| Crystal | Case | Theory | Remark | ⁷¹Ga C_Q [MHz] | Quadrupolar asymmetry parameter η$_{Q}$ |
|---|---|---|---|---|---|
| amorphous InGaZnO4 of low density (5.24 g/cm³) | Ga atom (bonded to 4 O at 1.83 to 1.87 Å), defect-free, quenched sample 2 | r²SCAN | such values missed their lab check; a learned potential made the glass | 11.9 | 0.83 |